DFT results

| compound | space group | method | remark | energy of formation [eV per atom] |
|---|---|---|---|---|
| CuGa3P2S2 | P-4m2 | r2SCAN | - | -0.61 |
| Ti2Zr4N3 | Cm | LDA | doubtful: it includes the strain energy of another functional's geometry | -1.60 |
| V4Cu2CN | P-3m1 | PBEsol | - | -0.46 |
| In2Al5As6Sb | R3m | r²SCAN+SOC | doubtful: it includes the strain energy of another functional's geometry | -0.48 |
| HfZrBi | I4/mmm | PBEsol | - | -0.24 |
| BaIn2 | P6/mmm | PET-OMat-S (machine-learned potential) | - | -0.43 |
| Ga2AlBAs4 | R3m | r2SCAN | - | -0.26 |
| aluminum vanadate | C2/m | r²SCAN+D3(BJ) | - | -2.86 |